Neutral V_N in MgNY3 [Pm-3m] (40-atom supercell) was studied in r2SCAN meta-GGA, where its N(E) within ~0.4 eV of EF equals 0.796 states/eV per atom.
Within r2SCAN+SOC, a neutral H interstitial in BaPdSn [P213] (24-atom cell) is found to have a N(E) within ~0.4 eV of EF of 0.383 states/eV per atom.
Within r2SCAN meta-GGA, Ag3HfS4 [P-43m] is found to have a N(E) within ~0.4 eV of EF of 0.685 states/eV per atom.
Within HSE06 hybrid DFT, Au4InSbSn2 [Pmm2] is found to have a N(E) within ~0.4 eV of EF of 0.350 states/eV per atom.
Within OFR2, neutral V_Pt (site 5 of 5) in ordered Ta0.5Nb0.5Pt7 [P4/mmm] (32-atom supercell) is found to have a N(E) within ~0.4 eV of EF of 0.841 states/eV per atom.
N3Ta4 [Fmmm] was studied in BEEF-vdW, where its N(E) within ~0.4 eV of EF equals 0.328 states/eV per atom.
Neutral V_Ta (site 1 of 2) in C6CrMo3Ta2 [P3m1] (48-atom supercell) was studied in r2SCAN+SOC, where its N(E) within ~0.4 eV of EF equals 0.377 states/eV per atom.
Within rVV10, neutral V_Pt (site 3 of 3) in Pt3Se7TeZr [P3m1] (36-atom supercell) is found to have a N(E) within ~0.4 eV of EF of 0.340 states/eV per atom.
Within DFT (PBEsol), neutral V_Ce in CeNi2Si2 [I4/mmm] (25-atom supercell) is found to have a N(E) within ~0.4 eV of EF of 1.683 states/eV per atom.
CrNbPt6 [P4/mmm] was studied in HSE06 hybrid DFT, where its N(E) within ~0.4 eV of EF equals 0.386 states/eV per atom, its spin polarisation near the Fermi level equals 15.78 % and its highest spin moment of any atom equals 3.581 μB.
Within DFT (PBEsol), neutral V_Ba (next to 4 Cu and 12 Ga) in Ba2CuGa7 [P4mm] (30-atom supercell) is found to have a N(E) within ~0.4 eV of EF of 0.391 states/eV per atom.
Experimentally, Fe2O3 (R-3c) has an ordered moment of 5 μB (α, corundum, for Fe, approximate, neutron diffraction). Within r2SCAN+rVV10, Fe2O3 [R-3c] is found to have a N(E) within ~0.4 eV of EF of 0.176 states/eV per atom, a spin polarisation near the Fermi level of -22.51 % and a highest spin moment of any atom of 4.071 μB.
Y6Rh4Zn5Au [Amm2] was studied in r2SCAN meta-GGA, where its N(E) within ~0.4 eV of EF equals 0.690 states/eV per atom.
Neutral V_Pt in GaMg2O6Pt [R3] (40-atom supercell) was studied in optB88-vdW, where its N(E) within ~0.4 eV of EF equals 0.471 states/eV per atom.
Within r2SCAN+rVV10, CsCl-type AlPd (remark: doubtful) is found to have a N(E) within ~0.4 eV of EF of 0.323 states/eV per atom.
A vanadium-on-Si substitution in B2 FeSi (1 in every 16 substituted) was studied in optB88-vdW (remark: doubtful: the average over energy may be far from the value at the Fermi level itself, and can even change the other way), where its N(E) within ~0.4 eV of EF equals 0.674 states/eV per atom.